DFT results

formula, symmetry, system, method, remark, result
amorphous InGaZnO4 (cooled at 270 K/ps), -, "O atom (bonded to 2 In and 1 Ga; 3.28 Å from the defect) at an O vacancy holding one H (charge -1; as H on metal; the missing O was bonded to 1 In, 1 Ga and 1 Zn; nearest metals Zn at 1.6 Å, In at 2.0 Å, Ga at 2.5 Å, Zn at 3.1 Å and Zn at 3.5 Å)", r²SCAN, "such values missed their lab check; a learned potential made the glass; it may ionize in a larger cell; metals trap two of the electrons, and in HSE06 such forms are almost never as stable as charge +1; includes a lasting rearrangement of the glass", ¹⁷O NMR quadrupolar coupling parameter C_Q 4.26 MHz; quadrupole asymmetry parameter η 0.25
"freestanding (001)-oriented ZrO₂ thin film 6 cation layers thick, cut from the ferroelectric orthorhombic Pca2_1 phase", -, "polar axis along c, uptake of 3 H₂O per face per 27 Å² cell, face polarity as cut", PBEsol on r2SCAN+rVV10 geometries, "not checked against measurements; the film left that phase as it relaxed, and what it became depends on the search", "surface excess energy per unit area relative to the parent crystal and gaseous H₂O at 0 K, averaged over both sides -0.619 J/m2; E_rel w.r.t. monoclinic P21/c bulk and H₂O(g) at 0 K -119.7 meV per cation"
"EtOH adsorbed on aminated monoclinic HfO2(001), with 3.8 bridging NH2 and 3.8 bridging OH per nm²", -, associative (non-dissociative) adsorption at 0.95 nm⁻², RPA@PBEsol//r2SCAN+rVV10, "not checked against measurements; the surface is metastable, as it has a lower form", "electronic adsorption energy ΔE_ads, exothermic negative -0.92 eV"
aqueous cleavage of the Si-O bond of SiH2(SiH3)-OH (a cluster model of silicon) by F⁻, -, "microsolvated by 3 extra waters, 1 mol/L etchant, associative route", r2SCAN-D4/SMD//B3LYP-D4, "this method missed its lab check; no saddle was found, so a constrained structure stands in for it", "G_rel of the 1st TS (forming Si–F bond, 25 °C, zero at separated reactants) 43.0 kJ mol⁻¹; Gibbs free energy ΔG at 25 °C of the second transition state, in which the Si–O bond breaks and H is transferred, referenced to infinitely separated reactants 77.1 kJ mol⁻¹"
IrAl, Pm-3m, "free-standing (111) nanofilm (thickness 0.43 nm), 5 atomic planes thick, aluminum outermost on each side", RPBE on rescaled r2SCAN geometries, this method missed its lab check on elements' work functions, electron work function 4.49 eV
"initially bare rutile SnO2(110), after replacing 3.1 O per nm² by 2 Cl each", -, "reaction O(surface) + 2 HCl(g) → 2 Cl(surface) + H2O(g), 1.29 nm² cell", rev-vdW-DF2//r2SCAN+rVV10, not checked against measurements; sensitive to the slab's thickness, mean energy change of the reaction on going from zero to this coverage -1.79 eV; mean differential reaction energy over the coverage step from 2.3 per nm² to this coverage -1.28 eV
intermediate minimum on the potential energy surface for the gas-phase ligand exchange ScBr₃ + AlH₃ → ScHBr₂ + AlH₂Br, -, "in the singlet state, with the new bonds and those yet to be cleaved", PW6B95-D3(BJ)//ωB97X-D3(BJ), not checked against measurements, enthalpy change from the free reactants at 298 K -147.1 kJ mol⁻¹
O_i in a-In-Ga-O (In:Ga = 1:1), -, "site geometry at q = 0: peroxide, O(1)–Ga 2.00 Å, O(1)–In 2.16 Å, O(2)–In 2.22, 2.34, 2.53 Å", HSE, "a learned potential made the glass; not checked against measurements, and a related check on crystals missed; a single hole may be bound too weakly; one site in one model", (0/1-) defect level below the bottom of the conduction band 0.48 eV; (1-/2-) defect level below the bottom of the conduction band 1.34 eV; (0/1-) defect level above the top of the valence band 2.29 eV; (1-/2-) defect level above the top of the valence band 1.43 eV